{"formula": "tetragonal titanium trialuminide", "sg": "I4/mmm, #139", "case": "free-standing 0.43 nm diameter [001] nanowire, tI8 D0₂₂ lattice, 8 atoms per period along the axis, as Al₆Ti₂", "xc": "PBEsol on rescaled r2SCAN geometries", "remark": "partly reconstructed from the ideal cut", "maximum atomic magnetic moment [μB]": 1.38, "minimum local magnetic moment (negative if antiparallel to the largest) [μB]": -0.02, "signed sum of atomic magnetic moments in the 8-atom cell [μB]": 2.78}
{"formula": "cubic copper", "sg": "Fm-3m, #225", "case": "cleavage through a sheet of Ru on Cu sites in the (111) plane, 1 Ru per 3 primitive in-plane unit cells (planar density 6.03 × 10¹⁴ cm⁻²), electrically neutral cell, fracture plane between layers initially 2.06 Å apart", "xc": "DFT (r2SCAN)", "largest site magnetic moment with the two halves moved rigidly far apart [μB]": 1.34}
{"formula": "trigonal ditantalum nitride", "sg": "P-3m1, #164", "case": "free-standing 0.79 nm diameter [0001] nanowire, wire stoichiometry Ta₁₂N₆, 18 atoms in the 1D unit cell", "xc": "RPBE on rescaled r2SCAN geometries", "maximum atomic magnetic moment [μB]": 0.18, "minimum local magnetic moment (negative if antiparallel to the largest) [μB]": -0.09, "signed sum of atomic magnetic moments in the 18-atom cell [μB]": 0.67}
{"formula": "cubic aluminum nitride", "sg": "F-43m, #216", "case": "cleavage on the (111) plane, fracture surfaces ending in Al and N layers respectively, originally 1.89 Å apart", "xc": "DFT (r2SCAN)", "remark": "may depend on the slab's thickness", "largest site magnetic moment with the two halves moved rigidly far apart [μB]": 0.47}
{"formula": "cubic trimolybdenum silicide", "sg": "Pm-3n, #223", "case": "free-standing 0.43 nm diameter [110] nanowire, wire stoichiometry Mo₅Si₂, 7 atoms in the 1D unit cell", "xc": "PBEsol on rescaled r2SCAN geometries", "remark": "functionals differ widely on its moments", "maximum atomic magnetic moment [μB]": 0.00}
{"formula": "hexagonal molybdenum phosphide", "sg": "P-6m2, #187", "case": "free-standing 0.65 nm thick (11-20) film, 4-atomic-layer slab, ordered Cl adsorption on the top side at a coverage of 5.6 × 10¹⁴ atoms/cm²", "xc": "RPBE on rescaled r2SCAN geometries", "remark": "functionals differ widely on its moments", "maximum atomic magnetic moment [μB]": 0.07, "minimum local magnetic moment (negative if antiparallel to the largest) [μB]": 0.00, "signed sum of atomic magnetic moments in the 9-atom cell [μB]": 0.09}
{"formula": "cubic iridium", "sg": "Fm-3m, #225", "case": "cleavage through a sheet of Fe on Ir sites in the (111) plane, 1 Fe per 4 primitive in-plane unit cells (planar density 3.91 × 10¹⁴ cm⁻²), electrically neutral cell, fracture plane between layers initially 2.22 Å apart", "xc": "DFT (r2SCAN)", "largest local moment μ_max for a cleavage gap opened by 0.25 Å without relaxation [μB]": 3.43, "largest local moment μ_max for a cleavage gap opened by 0.45 Å without relaxation [μB]": 3.45, "largest local moment μ_max for a cleavage gap opened by 0.65 Å without relaxation [μB]": 3.46, "largest local moment μ_max for a cleavage gap opened by 0.9 Å without relaxation [μB]": 3.45, "largest local moment μ_max for a cleavage gap opened by 1.4 Å without relaxation [μB]": 3.42, "largest local moment μ_max for a cleavage gap opened by 2.2 Å without relaxation [μB]": 3.39}
{"formula": "cubic tantalum", "sg": "Im-3m, #229", "case": "free-standing 2.96 nm thick (111) film, 31-layer slab", "xc": "RPBE on rescaled r2SCAN geometries", "remark": "functionals differ widely on its moments", "maximum atomic magnetic moment [μB]": 0.00}